Calculated properties

r²SCAN run on trigonal CaMg2Sb2 in P-3m1, (0001) facet, 14.9 Å thick finished: electron affinity = 2.49 eV